Computed values

Within MS-B86bl, rhombohedral AlIn6P5Sb2 [#160] (-1.2% isotropic strain within the (0001) plane) is found to have an energy relative to the unstrained cell of 3.202 meV/atom and a mean in-plane stress, positive in tension of -1.511 GPa.

tetragonal Co2Fe4Pd [#107] (+0.8% isotropic strain within the (110) plane) was studied in MACE-MPA-0 (machine-learned potential), where its energy relative to the unstrained cell equals 1.638 meV/atom and its mean in-plane stress, positive in tension equals 2.611 GPa.

Within DFT-PBEsol, gamma-CsPbI3 [Pnma] (+1.5% biaxial strain in the (001) plane, other dimensions held) is found to have an energy relative to the unstrained cell of 1.070 meV/atom and a mean in-plane stress, positive in tension of 0.436 GPa.

Ge6TeSe3S2 [P1] (-1% biaxial strain in the (001) plane) was studied in SevenNet-l3i5 (machine-learned potential), where its energy relative to the unstrained cell equals 0.849 meV/atom and its mean in-plane stress, positive in tension equals -0.566 GPa.

tetragonal AsBiTl2 [#122] (+1.2% isotropic strain within the (110) plane) was studied in PET-OMat-S (machine-learned potential), where its energy relative to the unstrained cell equals 2.110 meV/atom and its mean in-plane stress, positive in tension equals 0.705 GPa.

Within DFT-PBEsol, rhombohedral HfIn2MgO6 [#148] (-1.5% [1-100] uniaxial strain, lateral dimensions fixed) is found to have an energy relative to the unstrained cell of 2.573 meV/atom and a uniaxial stress, positive in tension of -4.066 GPa.

orthorhombic calcium scandium oxide [#62] (+4.5% [010] uniaxial strain, lateral dimensions fixed) was studied in rigid-ion Morse (force field), where its energy relative to the unstrained cell equals 22.62 meV/atom and its uniaxial stress, positive in tension equals 12.96 GPa.

Within SevenNet-0+D3(BJ) (machine-learned potential), Al2TaNbO8 [Cm] (-2% biaxial strain in the (100) plane) is found to have an energy relative to the unstrained cell of 9.434 meV/atom and a mean in-plane stress, positive in tension of -6.367 GPa.

Within CHGNet 0.3.0 (machine-learned potential), hexagonal NTi2Zn [#194] (+1% isotropic strain within the (0001) plane) is found to have an energy relative to the unstrained cell of 1.514 meV/atom and a mean in-plane stress, positive in tension of 1.893 GPa.

monoclinic InO4Ru [#14] (+3% isotropic strain within the (001) plane) was studied in PET-OMat-S (machine-learned potential), where its energy relative to the unstrained cell equals 15.34 meV/atom and its mean in-plane stress, positive in tension equals 6.508 GPa.

delta-Al3Ni2 [#164] ([1-100]–[0001] shear strain: +2.25%) was studied in MACE-MPA-0 (machine-learned potential), where its energy relative to the unstrained cell equals 1.936 meV/atom and its shear stress equals 1.991 GPa.

tetragonal AgCu2LiSe4Zr [#111] ([001]–[100] shear strain: +4.5%) was studied in DFT-PBEsol, where its energy relative to the unstrained cell equals 2.016 meV/atom and its shear stress equals 0.640 GPa.

Within PET-OMat-S (machine-learned potential), monoclinic Ca2InLaS4 [#10] (ε_biax = +2.4% in the (001) plane, all other strains zero) is found to have an energy relative to the unstrained cell of 10.16 meV/atom and a mean in-plane stress, positive in tension of 2.508 GPa.

RaCrS2 [P4/nmm] (+4.5% biaxial strain in the (001) plane, other dimensions held) was studied in DFT (LDA), where its energy relative to the unstrained cell equals 47.37 meV/atom and its mean in-plane stress, positive in tension equals 6.436 GPa.

Within PET-OMAD-S (machine-learned potential), CrB-type vanadium monoboride (uniaxial strain ∥ [010]: -1.5%) is found to have an energy relative to the unstrained cell of 3.455 meV/atom and a uniaxial stress, positive in tension of -8.558 GPa.

Within MACE-MPA-0+D3(BJ) (machine-learned potential), tetragonal copper zinc tin sulfide [#82] (uniaxial strain ∥ [110]: -2.4%) is found to have an energy relative to the unstrained cell of 2.538 meV/atom and a uniaxial stress, positive in tension of -1.730 GPa.

Within GFN1-xTB (tight binding), α-Ga4GeO8 (uniaxial strain ∥ [010]: -1.5%) is found to have an energy relative to the unstrained cell of 1.331 meV/atom and a uniaxial stress, positive in tension of -2.483 GPa.

tetragonal CuFe2MoPt4 [#123] (+1.5% isotropic strain within the (001) plane) was studied in EAM (force field), where its energy relative to the unstrained cell equals 1.951 meV/atom and its mean in-plane stress, positive in tension equals 1.397 GPa.

Within rVV10, monoclinic C10H10Br4N2Pt [#12] ([001]–[010] shear strain: +1.5%) is found to have an energy relative to the unstrained cell of 0.013 meV/atom and a shear stress of 0.031 GPa.

Within GAM, Chevrel-phase Mo3S4 ([11-20]–[0001] shear strain: +3%) is found to have an energy relative to the unstrained cell of 1.420 meV/atom and a shear stress of 0.872 GPa.

tetragonal Cu4Ti3 [#139] (uniaxial strain ∥ [001]: -1.6%) was studied in EAM (force field), where its energy relative to the unstrained cell equals 0.420 meV/atom and its uniaxial stress, positive in tension equals -0.684 GPa.

tetragonal HfN5Zr4 [#139] (-1.2% isotropic strain within the (001) plane) was studied in PET-MAD-S 1.6 (machine-learned potential), where its energy relative to the unstrained cell equals 6.056 meV/atom and its mean in-plane stress, positive in tension equals -6.920 GPa.

Within DFT-r2SCAN, BaMgAg2V2O8 [P-3] (-0.8% uniaxial strain along [0001]) is found to have an energy relative to the unstrained cell of 0.353 meV/atom and a uniaxial stress, positive in tension of -0.787 GPa.

Within MACE-MPA-0 (machine-learned potential), stannite-type CdCu2SnTe4 (uniaxial strain ∥ [100]: +3%) is found to have an energy relative to the unstrained cell of 2.345 meV/atom and a uniaxial stress, positive in tension of 0.832 GPa.

Within DFT-r2SCAN, monoclinic scandium dioxide [#12] (+2.4% isotropic strain within the (001) plane) (remark: doubtful: two programs disagree under PBEsol) is found to have an energy relative to the unstrained cell of 10.97 meV/atom.

Within PET-OMAD-S (machine-learned potential), MnP-type rhodium monoarsenide (uniaxial strain ∥ [001]: -1.6%) is found to have an energy relative to the unstrained cell of 1.706 meV/atom and a uniaxial stress, positive in tension of -2.200 GPa.

monoclinic Cd5Hg2STe6 [#8] (+2.4% isotropic strain within the (001) plane) was studied in Stillinger-Weber (force field), where its energy relative to the unstrained cell equals 7.949 meV/atom and its mean in-plane stress, positive in tension equals 1.605 GPa.

orthorhombic GeHgLi2S2Se2 [#42] (+2% isotropic strain within the (001) plane) was studied in DFT-PBEsol, where its energy relative to the unstrained cell equals 2.995 meV/atom and its mean in-plane stress, positive in tension equals 1.041 GPa.

CoNi4Ru2Al4 [P3m1] (+2.25% shear strain between [11-20] and [1-100]) was studied in MACE-MPA-0 (machine-learned potential), where its energy relative to the unstrained cell equals 1.075 meV/atom and its shear stress equals 1.174 GPa.

Within DFT (LDA), trigonal HgIInTe [#156] (+0.8% isotropic strain within the (0001) plane) is found to have an energy relative to the unstrained cell of 0.576 meV/atom and a mean in-plane stress, positive in tension of 0.345 GPa.

trigonal CSiTiV [#164] (uniaxial strain ∥ [0001]: -0.8%) was studied in PET-OMAD-S (machine-learned potential), where its energy relative to the unstrained cell equals 0.665 meV/atom and its uniaxial stress, positive in tension equals -2.197 GPa.

Within MACE-MPA-0 (machine-learned potential), tetragonal Ca2Ge3InIr4 [#115] (-3.6% [001] uniaxial strain, lateral dimensions fixed) is found to have an energy relative to the unstrained cell of 14.05 meV/atom and a uniaxial stress, positive in tension of -6.813 GPa.